First-principles data

16-formula-unit rock-salt MgO supercell with 1 Li_Mg and 1 F_O, zero-stress geometry in I4mm, lowest-energy atomic arrangement found, axes chosen so that apc ≤ bpc ≤ cpc by DFT (PBEsol) (remark: the same calculation in PBEsol on the r2SCAN+rVV10 structure missed its lab check) -> a-axis high-frequency permittivity ε∞ 3.11, optical dielectric constant along the b axis 3.11, electronic (ion-clamped) permittivity along c 3.11
Zr-alloyed PbTiO₃ perovskite with 6 Zr on the Ti sublattice per 8 formula units, 1 SQS, stress = 0, SG Cc, pseudocubic a ≤ b ≤ c by DFT (PBEsol) (remark: the same calculation in PBEsol on the r2SCAN+rVV10 structure missed its lab check) -> a-axis high-frequency permittivity ε∞ 6.55, optical dielectric constant along the b axis 6.55, electronic (ion-clamped) permittivity along c 6.43